## Sn₄Cu₃CaO₁₂ [Im-3]
r2SCAN meta-GGA results
highest phonon frequency: 713 cm-1
highest longitudinal phonon frequency at gamma: 708 cm-1
mean phonon frequency: 350 cm-1
Debye temperature of the mean phonon frequency: 671 K
widest phonon gap: 30 cm-1
zero point energy: 65.1 meV/atom

## In3AsTeSe2 [Cm]
r2SCAN+rVV10 results
nearest neighbours (In–Se): 2.53 Å
nearest neighbours (In–As): 2.61 Å
nearest neighbours (In–Te): 2.80 Å

## Ir₂TaScSb₂ [Pmn2₁]
r2SCAN+SOC results
remark: The undoped crystal's own electrons and holes change the coefficient by 10 μV/K or more up to 10¹⁹ per cm³ at 900 K, and the second set's often at heavier doping and lower temperature too. Those values hang on the gap, and on giving electrons and holes the same relaxation time. HSE06 gives these bands a gap of 1.12 eV
undoped conductivity over relaxation time (600 K): 0.0039 ×10¹⁸ per Ω m s
undoped conductivity over relaxation time (900 K): 0.072 ×10¹⁸ per Ω m s

## GaAuHf [P-6m2]
PBEsol+SOC results
plasma energy: 2.6 eV
root mean square Fermi speed: 0.37 ×10⁶ m/s
states of both spins at Fermi level: 0.34 per eV per atom
electron phonon coupling lambda: 0.30
transport electron phonon coupling: 0.29
phonon energy below which half of the transport coupling lies: 11 meV